Simulation summary

| compound | space group | theory | result |
|---|---|---|---|
| CrCaF$_6$ | R-3 | r²SCAN | magnetic moment per atom 0.2 Bohr magnetons per atom |
| LaHfBiO6 | P312 | PBEsol | lowest optical-branch frequency at the BZ center (negative for an imaginary mode) 73.04 cm-1; one-third of the trace of the high-frequency dielectric tensor 4.893; zero-frequency electronic refractive index (directional average) 2.212; birefringence (n$_e$ − n$_o$) -0.275 |